Computed values

Q: What does PBE+D3(BJ) give for monoclinic BiSb3S3Te3 [Cm]?
A: The volume per atom is 27.8 Å³ per atom.

Task: estimate the PBEsol result for As substituting for S in a sheet of GaSBr (25% As).
Answer: z_max − z_min of the atomic positions 5.951 angstrom, average bond length at the dopant site (4 nearest neighbors) 2.530 angstrom and relative change in area per atom -1.554 %

Q: What does HSE06@PBE give for Rb5H4Cl [I4/mmm]?
A: The calculated E_gap is 3.78 eV.

Task: estimate the PBEsol result for the point defect V_Au× in tetragonal AuIn4 [I4/mmm] (simulation box of 25 atoms).
Answer: N(E) within ~0.4 eV of EF 0.409 states/eV per atom

Task: estimate the SevenNet-l3i5+D3(BJ) (machine-learned potential) result for the (001) surface plane of karrooite (MgTi2O5) [Cmcm] (film 4.9 angstroms in thickness).
Answer: γ_surf 1.44 J/m²

Task: estimate the PBE result for the (110) surface plane of tetrataenite (FeNi) (film 3.5 angstroms in thickness).
Answer: γ_surf 2.31 J/m²

Task: estimate the PBE result for the (110) surface plane of cristobalite-like GeSe2 [I-42d] (film 10.2 angstroms in thickness) (remark: doubtful: it includes the strain energy of another functional's geometry).
Answer: γ_surf 0.41 J/m²

Task: estimate the PBEsol result for a neutral O interstitial in IrO2 [P42/mnm] (24-atom cell, Ir-rich).
Answer: ΔEf 4.70 eV

Task: estimate the PBE+D3(BJ) result for the point defect P_S (site 5 of 6) in trigonal ordered W0.5Mo0.5S1.5Se0.5 [P3m1] (substitution level 1/18).
Answer: calculated gap between the highest occupied and lowest unoccupied levels 0.000 eV

Task: estimate the PET-OMat-S (machine-learned potential) result for the (001) surface plane of tetragonal CuAuSn [I4/mmm] (film 19.2 angstroms in thickness).
Answer: γ_surf 0.64 J/m²

Q: What does PBEsol give for a neutral Au-on-Na antisite (next to 4 Na and 4 Sn) in Na2AuSn [F-43m] (32-atom cell)?
A: The average outward displacement of the defect's nearest neighbors is -0.133 angstrom and the maximum change in position of a host atom is 0.268 angstrom.

Task: estimate the SCAN result for the point defect Ru_Ir× (site 3 of 3) in orthorhombic Ru3Ir5 [Amm2] (supercell size: 32 atoms, chemical potential limit: Ir-rich) (remark: doubtful: it includes the strain energy of another functional's geometry).
Answer: ΔEf -0.13 eV

Task: estimate the PBEsol result for a two-dimensional crystal of CdAsO3.
Answer: ionization potential (IP) 7.30 eV

Task: estimate the PBE result for the point defect V_Sb× (3-fold site) in a sheet of Sb2STe2 (35-atom host supercell, chemical potentials taken from the elemental phases) (remark: doubtful: it includes the strain energy of another functional's geometry).
Answer: ΔEf 1.20 eV

Task: estimate the PBE result for a slab model of the (110) surface of AlAs (t ≈ 12 Å, outermost As atoms replaced with P).
Answer: conduction band minimum below the vacuum level 4.37 eV

Q: What does revPBE+D3(BJ) give for the (11-20) surface plane of trigonal B3PAsSb [P3m1] (film 6.8 angstroms in thickness)?
A: The ionization potential (IP) is 4.98 eV.

Task: estimate the PBEsol result for Cd substituting for Al (6-fold site) in sillimanite (Al2SiO5) [Pnma] (1 in 8) (remark: doubtful).
Answer: total spin magnetic moment of the cell 0.473 μB and largest single-site spin moment (m_max) 0.078 μB

Task: estimate the PBEsol result for the point defect Ge_As in cubic ordered ThAs0.25P0.75 [Im-3m] (substitution level 1/4).
Answer: N(E) within ~0.4 eV of EF 0.689 states/eV per atom

Q: What does HSE06@PBE give for the (11-20) surface plane of rhombohedral ordered CdSe0.5Te0.5 [R3m] (film 6.7 angstroms in thickness)?
A: The ionization potential (IP) is 5.87 eV.

Q: What does LDA give for monoclinic LuScTa2O8 [Cm] (remark: doubtful: it includes the strain energy of another functional's geometry)?
A: The mixing enthalpy with respect to C2/m LuTaO4 and C2/m ScTaO4 is 8.607 meV per atom.

Q: What does MACE-MPA-0 (machine-learned potential) give for the point defect V_Nb× in cubic Laves phase NbCr2 (supercell size: 24 atoms, chemical potential limit: Cr-rich)?
A: The ΔEf is 3.94 eV.

Task: estimate the WC result for the point defect V_Mn× in hexagonal MnB2 [P6/mmm] (supercell size: 24 atoms, chemical potential limit: B-rich) (remark: doubtful: it includes the strain energy of another functional's geometry).
Answer: ΔEf 0.41 eV

Task: estimate the PBE result for the (11-20) surface of 4H-ZnS [P63mc] (9.5 Å film).
Answer: calculated E_gap 3.01 eV
As measured, bulk ZnS (4H, P63mc) has a band gap of 3.85 eV.

Task: estimate the PBEsol result for orthorhombic In5AlP6 [Pmm2].
Answer: Hill-averaged shear modulus GH 34.32 GPa, Young's modulus E in the Hill approximation 88.44 GPa, VRH Poisson's ratio 0.289, estimated Vickers hardness (empirical correlation) 5.182 GPa, polycrystalline P-wave velocity 5.096 km s⁻¹ and polycrystalline shear wave velocity 2.777 km s⁻¹

Task: estimate the r²SCAN result for orthorhombic In3AsSb2 [Imm2].
Answer: lattice parameter a 4.535 angstrom, cell parameter along the b axis 13.60 angstrom, c-axis length 6.399 angstrom, density 5.577 g cm⁻³, mean nearest-neighbour distance 2.715 angstrom and closest atom–atom distance 2.652 angstrom

Q: What does HSE06 give for the (110) surface of CsCl-type CsH [Pm-3m] (16.3 Å film)?
A: The calculated smallest valence-to-conduction band gap at the same k-point is 3.483 eV.
In the lab, CsH (Fm-3m) shows a band gap of 4.4 eV (at zero pressure).

Q: What does PET-OMat-S (machine-learned potential) give for ThCr2Si2-type CeNi2As2?
A: The volume per atom is 16.7 Å³ per atom.

Q: What does r²SCAN give for the (100) surface plane of tetragonal ordered Ge0.5SiSn0.5C [I-4m2] (film 5.2 angstroms in thickness)?
A: The mean nearest-neighbour distance is 2.014 angstrom, the distance between the top and bottom atomic planes of the slab is 4.552 angstrom and the closest atom–atom distance is 1.829 angstrom.

Q: What does r2SCAN+rVV10 give for Ge4S2SeTe [Pm]?
A: The harmonic average of the effective mass of holes over crystal directions is 0.334 m0.

Task: estimate the LDA result for the (11-20) surface plane of trigonal ordered Mg0.5Zn0.5Te [P3m1] (film 8.8 angstroms in thickness).
Answer: ionization potential (IP) 5.80 eV

Task: estimate the WC result for the (001) surface of NaH [Fm-3m] (12.0 Å film).
Answer: ionization potential (IP) 4.13 eV

Q: What does PBE give for the point defect Li_Al× (site 1 of 2) in monoclinic Li2AgAl3O6 [C2/m] (36-atom host supercell, chemical potentials taken from the elemental phases)?
A: The ΔEf is 4.45 eV.